hydroxylated wurtzite ZnO(0001), with 5.6 bridging OH per nm², surface O atom (bonded to 2 H and Zn; donating 2 H bonds to O; 0.6 Å above the adsorbate-free surface's top heavy atom) beside reacted HCOOH (split into OH (on Zn) and CHO (on O and Zn)), coverage 0.92 per nm² / r2SCAN ΔSCF on r2SCAN+rVV10 geometries (remark: the slab has an unscreened polarization field; other products may be lower) / final-state term of ΔEB(O 1s) relative to the substrate peak 1.84 eV